Calculated properties

At the phonons alone in PBEsol, at 300 K level, MoSi2-type Ti2Zn (I4/mmm) shows an electronic mean free path ℓ at T = 300 K of 2.4 nm.
At the phonons alone in PBEsol, at 300 K level, NTi₂Zn MAX phase shows an electronic mean free path ℓ at T = 300 K of 5.2 nm.
According to phonons alone in PBEsol, at 300 K, C₂InSTi₄ (No. 187) has an electronic mean free path ℓ at T = 300 K of 15.1 nm.
According to phonons alone in PBEsol, at 300 K, As₂CoRuSr (No. 119) has an electronic mean free path ℓ at T = 300 K of 5.2 nm.
At the phonons alone in PBEsol, at 300 K level, delafossite CoPdO2 (R-3m) shows an electronic mean free path ℓ at T = 300 K of 48.0 nm.
According to phonons alone in PBEsol, at 300 K, CPa₂Pb (No. 194) has an electronic mean free path ℓ at T = 300 K of 11.8 nm.
According to phonons alone in r²SCAN, at 300 K, NOPbTh₂ (No. 119) has an electronic mean free path ℓ at T = 300 K of 6.9 nm.
At the phonons alone in PBEsol, at 300 K level, MgRh₂Sc (No. 225) shows an electronic mean free path ℓ at T = 300 K of 20.3 nm.
At the phonons alone in PBEsol, at 300 K level, PtSr (No. 194) shows an electronic mean free path ℓ at T = 300 K of 18.4 nm.
At the phonons alone in PBEsol, at 300 K level, Cu₁₀KSe₂ (No. 123) shows an electronic mean free path ℓ at T = 300 K of 12.7 nm.
At the phonons alone in PBEsol, at 300 K level, AlIrLiPt (No. 216) shows an electronic mean free path ℓ at T = 300 K of 42.6 nm.
According to phonons alone in PBEsol, at 300 K, RuSbTh (No. 189) has an electronic mean free path ℓ at T = 300 K of 3.5 nm.
According to phonons alone in PBEsol, at 300 K, CuLaMgNi₃ (No. 160) has an electronic mean free path ℓ at T = 300 K of 13.8 nm.
According to phonons alone in r²SCAN, at 300 K, Sc2TcAl (Fm-3m) has an electronic mean free path ℓ at T = 300 K of 8.3 nm.
At the phonons alone in PBEsol, at 300 K level, Hg₃Th (No. 194) shows an electronic mean free path ℓ at T = 300 K of 6.3 nm.
At the phonons alone in PBEsol, at 300 K level, fluorite-type Al₂Pt (No. 225) shows an electronic mean free path ℓ at T = 300 K of 13.4 nm.
According to phonons alone in PBEsol, at 300 K, Ba₂GaSi₃ (No. 156) has an electronic mean free path ℓ at T = 300 K of 5.0 nm.
At the phonons alone in PBEsol, at 300 K level, AuBaSn₃ (No. 107) shows an electronic mean free path ℓ at T = 300 K of 12.2 nm.
At the phonons alone in PBEsol, at 300 K level, NbS₂Ti (No. 187) shows an electronic mean free path ℓ at T = 300 K of 7.1 nm.
According to phonons alone in PBEsol, at 300 K, CNOZr₃ (No. 44) has an electronic mean free path ℓ at T = 300 K of 6.1 nm.
According to phonons alone in PBEsol, at 300 K, CaHMg (No. 129) has an electronic mean free path ℓ at T = 300 K of 9.5 nm.
At the phonons alone in PBEsol, at 300 K level, AsAuBiLiSr (No. 129) shows an electronic mean free path ℓ at T = 300 K of 10.5 nm.
At the phonons alone in PBEsol, at 300 K level, Ru₂Si₂Zr (No. 139) shows an electronic mean free path ℓ at T = 300 K of 5.9 nm.
At the phonons alone in PBEsol, at 300 K level, CaZn₅ (No. 191) shows an electronic mean free path ℓ at T = 300 K of 10.8 nm.